[DFT-r2SCAN] Sc3IrC4 (Immm): D_calc = 6.69 g/cc, ΔE vs. competing phases = -20 meV per atom, energy of cohesion = 6.82 eV atom⁻¹, electronic density of states at the Fermi level N(EF) = 0.28 per eV per atom